Simulation summary

[PBEsol] single indium adatom on the (111) surface of TiN with a full monolayer of oxygen where the next nitrogen layer would be, adsorbed without reacting with the surface (remark: the same calculation in r2SCAN+rVV10 missed its lab check; an idealized termination): binding energy relative to the free atom (positive = bound) = 2.73 eV
[r2SCAN+rVV10] single W adatom on β-Si3N4(10-10) with 4.5 NH2 and 4.5 NH per nm², adsorbed without reacting with the surface (remark: this method missed its lab check; may include a change of the surface itself; rests on an intact structure that is metastable against reacting with the surface): binding energy relative to the free atom (positive = bound) = 1.06 eV
[RPBE] single aluminum atom on the (100) face of copper, adsorbed without reacting with the surface (remark: the same calculation in r2SCAN+rVV10 missed its lab check): binding energy relative to the free atom (positive = bound) = 3.04 eV
[r2SCAN+rVV10] a single Mo adatom on monolayer 1T-SnS2, unreacted with the surface (remark: this method missed its lab check): binding energy relative to the free atom (positive = bound) = 3.77 eV
[rev-vdW-DF2] single Ru adatom on α-cristobalite SiO2(101) with 4.9 Si-CH3 per nm², adsorbed without reacting with the surface (remark: the same calculation in r2SCAN+rVV10 missed its lab check; rests on an intact structure that is metastable against reacting with the surface): binding energy relative to the free atom (positive = bound) = 0.91 eV
[HSE06+D3(BJ)//r2SCAN+rVV10] individual Pt adatom on a bare (-111)-oriented monoclinic HfO2 substrate, adsorbed without reacting with the surface (remark: the same calculation in r2SCAN+rVV10 missed its lab check; rests on an intact structure that is metastable against reacting with the surface; a lower structure may have been missed): binding energy relative to the free atom (positive = bound) = 2.78 eV
[PBEsol] a single Al adatom on Ru(0001), with a full layer of H in fcc hollows, unreacted with the surface (remark: the same calculation in r2SCAN+rVV10 missed its lab check): binding energy relative to the free atom (positive = bound) = 3.10 eV
[rev-vdW-DF2] a single Mg adatom on Si(111), with one H on each top Si atom, unreacted with the surface (remark: the same calculation in r2SCAN+rVV10 missed its lab check): binding energy relative to the free atom (positive = bound) = 0.14 eV
[PBEsol] one rhodium atom adsorbed on a 1T-phase HfS2 monolayer, including reactive configurations with the surface (remark: the same calculation in r2SCAN+rVV10 missed its lab check; it reacts with the surface, and a lower structure may well be missing): binding energy relative to the free atom (positive = bound) = 5.45 eV
[PBEsol] a single Nb adatom on monolayer WSe2, unreacted with the surface (remark: the same calculation in r2SCAN+rVV10 missed its lab check; the program warned about an electronic state): binding energy relative to the free atom (positive = bound) = 2.25 eV
[RPBE] single Au adatom on θ-TaN(0001), with a full layer of NH in the places of the next N, adsorbed without reacting with the surface (remark: the same calculation in r2SCAN+rVV10 missed its lab check; an idealized termination): binding energy relative to the free atom (positive = bound) = 0.77 eV
[r2SCAN+rVV10] single Au atom adsorbed on clean GaAs(110), adsorbed without reacting with the surface (remark: this method missed its lab check): binding energy relative to the free atom (positive = bound) = 2.47 eV
[rev-vdW-DF2] single In atom adsorbed on clean MgO(100), adsorbed without reacting with the surface (remark: the same calculation in r2SCAN+rVV10 missed its lab check): binding energy relative to the free atom (positive = bound) = 0.71 eV
[r2SCAN+rVV10] single Cu atom adsorbed on clean RuO2(110), adsorbed without reacting with the surface (remark: this method missed its lab check; the slab's magnetism may be an artefact): binding energy relative to the free atom (positive = bound) = 2.46 eV
[PBEsol] a single Ir adatom on monolayer 1T-PtSe2, unreacted with the surface (remark: the same calculation in r2SCAN+rVV10 missed its lab check; rests on an intact structure that is metastable against reacting with the surface): binding energy relative to the free atom (positive = bound) = 3.76 eV
[rev-vdW-DF2] Zn_1/α-Al2O3(0001) (adatom on the bare support), adsorbed without reacting with the surface (remark: the same calculation in r2SCAN+rVV10 missed its lab check): binding energy relative to the free atom (positive = bound) = 0.31 eV